1. LaTeI (P4/nmm): LC-ωPBE computed minimum vertical band gap 5.602 eV
2. BiNa2K (Fm-3m): LDA modulus of rigidity (Hill average) 14.35 GPa, Hill Young's modulus E_H 35.11 GPa, elastic stiffness coefficient c11 33.61 GPa, elastic stiffness coefficient c12 14.93 GPa, elastic stiffness coefficient c44 19.14 GPa, ν_H 0.223
3. Ag3Ru5 (Amm2), fixed Ru5Rh3 cell: r2SCAN mean nearest-neighbor separation 2.487 Å, ⟨d_NN⟩ (Ag site, 12-fold coordination) 2.694 Å
4. GaLuCsF7 (Amm2): PBEsol V/N 15.0 A^3/atom